{"formula": "α-quartz silicon(IV) oxide", "case": "complex of an O-site vacancy and B at the Si position (V_O–B_Si), spin magnetic moments of 0 and 1 μB in charge states +1 and 0, respectively, metastable in charge state 0", "xc": "HISS", "remark": "one vibration describes it poorly; from an extrapolated curve; such barriers missed their lab check, and real ones can be far lower", "ΔEb for electron capture, q = +1 (classical, from potential energy curves along the configuration coordinate) [eV]": 0.12, "Marcus barrier for conduction-band electron capture by the +1 charge state [eV]": 0.02}
{"formula": "diamond cubic elemental silicon", "sg": "Fd-3m, cubic", "case": "Sb–vacancy pair (V_Si–Sb_Si), spin magnetic moments of 1 and 0 μB in charge states 0 and -1, respectively, metastable in charge state 0", "xc": "HISS", "remark": "the spin is unsure; may be a broken-symmetry spin state; it has rearranged away from the named sites; a lower electronic state was found; one vibration describes it poorly; the carrier changes its orbital on the way; such barriers missed their lab check, and real ones can be far lower", "ΔEb for electron capture, q = 0 (classical, from potential energy curves along the configuration coordinate) [eV]": 0.26, "Marcus barrier for conduction-band electron capture by the 0 charge state [eV]": 0.06}
{"formula": "diamond-cubic Ge", "sg": "Fd-3m", "case": "N on Ge's site next to Si on Ge's site, net spin 0 μB at charge +1 and 1 μB at charge 0", "xc": "HISS", "remark": "such barriers missed their lab check, and real ones can be far lower", "classical activation energy for hole capture at charge 0, from the CC diagram [eV]": 0.11, "Marcus barrier for hole capture in charge state 0 [eV]": 0.05}
{"formula": "baddeleyite-type hafnium(IV) oxide", "case": "O interstitial (O_i), spin state with total moment 0 μB for defect charge 0 and 1 μB for defect charge -1", "xc": "DD-r²SCAN", "remark": "a lower electronic state was found; one charge is never the lowest (negative U); one vibration describes it poorly; the host also self-traps holes; such barriers missed their lab check, and real ones can be far lower", "classical activation energy for hole capture at charge -1, from the CC diagram [eV]": 0.01}
{"formula": "monoclinic zirconium(IV) oxide", "sg": "P2_1/c, monoclinic", "case": "Li at the Zr position (Li_Zr), spin state with total moment 1 μB for defect charge -2 and 0 μB for defect charge -3", "xc": "HSE06", "remark": "one charge is never the lowest (negative U); the host also self-traps holes; from an extrapolated curve; such barriers missed their lab check, and real ones can be far lower", "classical activation energy for hole capture at charge -3, from the CC diagram [eV]": 0.00, "Marcus barrier for hole capture in charge state -3 [eV]": 0.00}
{"formula": "4H-carborundum", "case": "complex of a Si-site vacancy and F at the C position (V_Si–F_C), h site of Si, k site of C, net magnetization 2 μB in the +1 charge state and 1 μB in the 0 charge state, 0 charge state in a metastable structure", "xc": "HSE06", "remark": "the carrier changes its orbital on the way; from an extrapolated curve; such barriers missed their lab check, and real ones can be far lower", "ΔEb for electron capture, q = +1 (classical, from potential energy curves along the configuration coordinate) [eV]": 0.63}
{"formula": "alpha-Al2O3", "sg": "R-3c", "case": "Ca on Al's site, net spin 3 μB at charge +2 and 2 μB at charge +1", "xc": "DD-r²SCAN", "remark": "the spin is unsure; the carrier changes its orbital on the way; from an extrapolated curve; such barriers missed their lab check, and real ones can be far lower", "classical activation energy for hole capture at charge +1, from the CC diagram [eV]": 0.02}
{"formula": "zincite (zinc monoxide)", "case": "Mn at the Zn position (Mn_Zn), spin state with total moment 3 μB for defect charge +2 and 4 μB for defect charge +1", "xc": "r2SCAN", "remark": "one charge would lose its carrier to a band; from an extrapolated curve; such barriers missed their lab check, and real ones can be far lower", "ΔEb for electron capture, q = +2 (classical, from potential energy curves along the configuration coordinate) [eV]": 0.05, "Marcus barrier for conduction-band electron capture by the +2 charge state [eV]": 0.10, "Marcus barrier for hole capture in charge state +1 [eV]": 0.30}
{"formula": "monoclinic indium gallium zinc oxide", "sg": "P2/m, monoclinic", "case": "complex of an O-site vacancy and Hf at the In position (V_O–Hf_In), ordered cation arrangement, In site coordinated by 6 O (mean bond 2.19 Å), O site coordinated by 1 Ga + 3 In (mean bond 2.15 Å), magnetization 0 μB in the +3 charge state and 1 μB in the +2 charge state", "xc": "HISS", "remark": "one charge is never the lowest (negative U); the pair isn't bound at some charges; such barriers missed their lab check, and real ones can be far lower", "classical activation energy for hole capture at charge +2, from the CC diagram [eV]": 1.01}
{"formula": "beta-Ga2O3", "sg": "C2/m", "case": "Pt on Ga's site, on the Ga site with 6 O neighbours at a mean 2.00 Å, net spin 1 μB at charge 0 and 0 μB at charge -1", "xc": "HISS", "remark": "such barriers missed their lab check, and real ones can be far lower", "ΔEb for electron capture, q = 0 (classical, from potential energy curves along the configuration coordinate) [eV]": 0.15, "Marcus barrier for conduction-band electron capture by the 0 charge state [eV]": 0.14}
{"formula": "hexagonal gallium mononitride", "case": "interstitial O atom (O_i), spin magnetic moments of 1 and 0 μB in charge states -1 and -2, respectively, metastable in charge state -1", "xc": "HSE06", "remark": "one charge is never the lowest (negative U); the carrier changes its orbital on the way; such barriers missed their lab check, and real ones can be far lower", "ΔEb for electron capture, q = -1 (classical, from potential energy curves along the configuration coordinate) [eV]": 0.02, "Marcus barrier for conduction-band electron capture by the -1 charge state [eV]": 0.07, "Marcus barrier for hole capture in charge state -2 [eV]": 0.21}
{"formula": "β-trisilicon tetranitride", "case": "P at the N position (P_N), N site in a shell of 3 Si, mean radius 1.74 Å, charge states -1 and -2 with net moments of 1 μB and 0 μB respectively, the -2 state being metastable", "xc": "HISS", "remark": "one charge is never the lowest (negative U); such barriers missed their lab check, and real ones can be far lower", "ΔEb for electron capture, q = -1 (classical, from potential energy curves along the configuration coordinate) [eV]": 0.14, "Marcus barrier for conduction-band electron capture by the -1 charge state [eV]": 0.14, "Marcus barrier for hole capture in charge state -2 [eV]": 2.39}